Computed values

At the PET-OMAD-S (machine-learned potential) level, a tetragonal ordered Ta0.5Nb0.5W(110) slab (space group P4/mmm) (9.1 Å thick film) shows a surface energy of 2.97 J/m^2.
At the HSE level, a tetragonal ZrPd2Ag(110) slab (space group P4/mmm) (4.8 Å thick film) (remark: doubtful: it includes the strain energy of another functional's geometry) shows a surface energy of 1.28 J/m^2.